First-principles data

monoclinic AuSn4Sb2 [#12] was studied in PET-OMAD-S (machine-learned potential), where its lowest optical-branch frequency at the BZ center (negative for an imaginary mode) equals 27.43 cm-1.
Within DFT-PBEsol, trigonal CrMo3C2N2 [#156] is found to have a lowest optical-branch frequency at the BZ center (negative for an imaginary mode) of 138.4 cm-1.
cubic Fr2NaAlCl6 [#225] was studied in PET-MAD-S 1.6 (machine-learned potential), where its lowest optical-branch frequency at the BZ center (negative for an imaginary mode) equals 44.39 cm-1.
Within PET-OMAD-S (machine-learned potential), tetragonal Cd4SSe2Te [#121] is found to have a lowest optical-branch frequency at the BZ center (negative for an imaginary mode) of 38.25 cm-1.
Within DFT-PBEsol, tetragonal CdSn4Te5 [#79] is found to have a lowest optical-branch frequency at the BZ center (negative for an imaginary mode) of 17.49 cm-1.
Sc2Ag3 [I4/mmm] was studied in PET-OMat-S (machine-learned potential), where its lowest optical-branch frequency at the BZ center (negative for an imaginary mode) equals 85.58 cm-1.
Within EAM (force field), orthorhombic Co4PtNi [#25] is found to have a lowest optical-branch frequency at the BZ center (negative for an imaginary mode) of 63.65 cm-1.
orthorhombic Ni3Sn2Sb [#63] was studied in MACE-MPA-0 (machine-learned potential), where its lowest optical-branch frequency at the BZ center (negative for an imaginary mode) equals 86.83 cm-1.